First-principles data

| crystal | space group | case | theory | result |
|---|---|---|---|---|
| BaLuO(BO3) | #174 | - | r2SCAN | calculated density 6.40 g cm⁻³; cohesive energy of the solid 6.68 eV atom⁻¹ |
| LiTaS3 | #12 | nonmagnetic calculation | r2SCAN | calculated density 4.64 g cm⁻³; cohesive energy of the solid 4.88 eV atom⁻¹ |
| Rb2CoF6 | Fm-3m | - | r2SCAN+U | calculated density 3.82 g cm⁻³; energy relative to competing phases -69 meV atom⁻¹ |
| Mg2V2O5 | #12 | - | r2SCAN+rVV10 | calculated density 4.33 g cm⁻³; energy relative to competing phases 92 meV atom⁻¹; cohesive energy of the solid 5.85 eV atom⁻¹ |